First-principles data

According to PBEsol ΔSCF on r2SCAN+rVV10 geometries, an O atom (bonded to Mo, and to Si of the surface) of intact adsorbed MoOCl4 on bare CoSi2(111), ending in a Si-Co-Si trilayer (coverage 0.91 per nm²) (remark: not checked against measurements; partly dissociated, with a bond stretched by over 18%; at best metastable, as a reacted form is lower) has a core-level O 1s binding-energy shift (relative to O bonded to Mo in gaseous MoOCl4, after adding the adsorbate-free surface's work function) of -3.72 eV. At the HISS level, a nearest-neighbor $\mathrm{B_{C}}$–$\mathrm{V_{C}}$ pair in cubic diamond (carbon) (total spin moment of 1 μB in the -2 charge state and 0 μB in the -3 charge state) (remark: the pair isn't bound at some charges; an unsure charge correction; such barriers missed their lab check, and real ones can be far lower) shows a classical capture barrier from the configuration-coordinate curves (electron capture at charge -2) of 0.09 eV and a Marcus capture barrier (electron capture at charge -2) of 0.05 eV. According to harmonic transition-state theory on rev-vdW-DF2, the SiHCl$_2$–Cl bond-breaking step SiHCl$_3$* → SiHCl$_2$* + Cl* on Si-terminated NiSi$_2$(111) with 5.2 CH$_2$CHCH$_2$ nm⁻² preadsorbed (slab cell with a surface area of 1.15 nm²) (remark: this method missed its lab check on clean surfaces' barriers; the surface itself rearranges; the layer has a lower arrangement that the search missed; the search may have missed a lower arrangement of the layer; the barrier may be too low, as DFT didn't follow the whole path) has a log10 of the forward rate constant in s⁻¹ (200 °C) of -9.6, a log10 of the forward rate constant in s⁻¹ (300 °C) of -5.8, a log10 of the forward rate constant in s⁻¹ (400 °C) of -3.0 and a log10 of the backward rate constant in s⁻¹ (300 °C, per site at unit coverages) of -3.3. According to binary-encounter-Bethe (BEB) theory on G0W0 levels//ωB97X-D3(BJ), gaseous GaEt (name: ethylgallium) (remark: not checked against measurements) has an electron energy at the peak of the ionization cross section of 68 eV. At the DD-r2SCAN level, a nearest-neighbor $\mathrm{S_{C}}$–$\mathrm{N_{i}}$ pair in 4H-carborundum (at a hexagonal (h) C lattice site, total spin moment 0 μB in the +1 charge state and 1 μB in the 0 charge state, a metastable rather than ground state in the 0 charge state) (remark: one charge is never the lowest (negative U)) shows a mass-weighted displacement ΔQ between the charge states (+1/0) of 1.32 amu^½ Å and a largest displacement of an atom between the charge states (+1/0) of 0.20 Å. At the HSE06 on r2SCAN geometries level, an In atom (bonded to 6 O; 3.72 Å from the defect) at interstitial H (charge -1; as H on metal; nearest metals Ga at 1.6 Å, In at 2.8 Å, In at 3.1 Å, In at 3.3 Å and Ga at 3.3 Å) in amorphous In-Ga-Zn oxide (In:Ga:Zn = 4:1:1) (remark: such values missed their lab check, which had only other elements; a learned potential made the glass; usually not the lowest form at this charge) shows a quadrupole coupling C_Q of ¹¹⁵In of -227 MHz. According to LAK on r2SCAN geometries, crystalline InGaZnO$_4$ (R3m) containing 4.9×10²⁰ cm⁻³ of substitutional Ge on 4% of the Zn positions (ordered uncharged dopants in a crystal with separate gallium and zinc layers, r2SCAN-optimized lattice of the undoped material, spin-orbit effects ignored) (remark: the same calculation in HSE06 missed its lab check) has a Fermi level above the valence band edge of 3.040 eV, a rise of the absorption edge of 1.072 eV, an optical effective mass of the electrons of 0.399 m_e and a unscreened plasma energy of 1.84 eV. At the PBEsol ΔSCF on r2SCAN+rVV10 geometries level, an O atom (in C3H8O2V; bonded to V) of the adsorbed product of the step O-VO(OiPr)2* → O-VHO(OiPr)* + Me2C=O (earlier: VO(OiPr)3 binds at O-H and loses OiPr as iPrOH) on (101) surface of α-cristobalite SiO$_2$ with a single-silanol density of 4.9 nm⁻² (coverage 0.61 × 10¹⁴ cm⁻²) (remark: not checked against measurements; the product may have lower forms) shows a core-level O 1s binding-energy shift (relative to O bonded to V in gaseous VO(OiPr)3) of 0.41 eV. According to rev-vdW-DF2 on r2SCAN+rVV10 geometries, one Cl2 molecule in glassy GeS$_2$ (lowest-energy solute site in one amorphous cell, centred 3.49 Å from the nearest atom of the solute-free host, minimum solute–host separation r(Cl–S) = 2.54 Å) (remark: not checked against measurements; a learned potential made the glass; for the intact gas, which may also react with the glass) has a solution energy (from the free gas, negative if bound) of -0.81 eV. According to r2SCAN, a $\mathrm{Os_{Al}}$ center in wurtzite aluminium nitride in P6$_3$mc (total spin moment of 2 μB in the +3 charge state and 1 μB in the +2 charge state) (remark: such values missed their lab check) has a relaxation energy (charge +3, from the geometry of charge +2) of 0.62 eV, a Huang Rhys factor (charge +3, from the geometry of charge +2) of 14, an effective phonon energy (charge +3, along the +3/+2 configuration coordinate) of 34 meV, a relaxation energy (charge +2, from the geometry of charge +3) of 0.64 eV, a Huang Rhys factor (charge +2, from the geometry of charge +3) of 14 and an effective phonon energy (charge +2, along the +3/+2 configuration coordinate) of 35 meV. According to r2SCAN, 90° Shockley partial dislocation with an V interstitial in cubic elemental silicon (Si) in Fd$\bar{3}$m (Burgers vector 1/6⟨112⟩, line along ⟨110⟩, glide plane (111), core structure: glide set, with the double-period reconstruction, one defect per 15.4 Å of line) (remark: this method missed its lab check) has a binding energy to the dislocation (positive if they attract, charge +1) of 0.38 eV, a binding energy to the dislocation (positive if they attract, charge +2) of 0.22 eV and a binding energy to the dislocation (positive if they attract, charge 0) of 0.40 eV. According to r2SCAN+rVV10, a C atom (in C6H19HfN3; bonded to 3 H and N; C-N 1.46 Å; one of 4 alike) of reacted Hf(NMe2)4 (split into C6H19HfN3 (with H from the slab, on Hf and O) and C2H7N (with H from the slab, with no bond to the surface)) on hydroxylated monoclinic HfO$_2$($\bar{1}$11) slab carrying 2.3 terminal OH groups, 2.3 bridging OH groups and 2.3 H$_2$O molecules per square nanometer of surface (coverage 0.76 × 10¹⁴ cm⁻²) (remark: other products may be lower) has a shortest bond length C-H of 1.09 Å, a longest bond length C-H of 1.10 Å and a height above the adsorbate-free surface's top heavy atom of 0.8 Å. According to PBEsol, a random distribution of Mg on the Si sublattice of orthorhombic nickel monosilicide (NiSi) in Pnma (Si-site fraction 6%, overall site fraction 3.1/100) has a typical distance from Mg to the nearest Mg of 4.49 Å, a typical distance from Mg to the nearest Si of 2.72 Å, a typical distance from Mg to the nearest Ni of 2.44 Å, a typical distance from Si to the nearest Si of 2.64 Å, a typical distance from Si to the nearest Ni of 2.27 Å and a typical distance from Ni to the nearest Ni of 2.63 Å. At the r2SCAN+rVV10 level, the reaction C3H8(g) → CH(CH3)2* + H* (dissociative adsorption; CH(CH3)2 goes to the In atom and H to the N atom) at two top atoms that face each other across a trough (bare In and bare N) on clean InN(10-10) (1.61 nm² cell) shows a C-In distance at the transition state (a bond that the reaction forms) of 2.49 Å, a H-N distance at the transition state (a bond that the reaction forms) of 1.35 Å, a C-H distance at the transition state (a bond that the reaction breaks) of 1.41 Å and a lower bound on the transition state's imaginary frequency of 1429 cm-1. According to PBEsol on r2SCAN geometries, Y on Ta's site in TaB2 in P6/mmm (remark: not checked against measurements) has a solution energy (against bulk Y and bulk Ta) of -0.22 eV. At the RPBE level, the fcc Rh Σ3(112)[1$\bar{1}$0] symmetric tilt GB with Mg solute (areal solute density 1.41 atoms/nm²) (remark: the same calculation in r2SCAN missed its lab check) shows a segregation energy from its most stable site in bulk Rh (negative if bound) (most stable site) of -0.20 eV.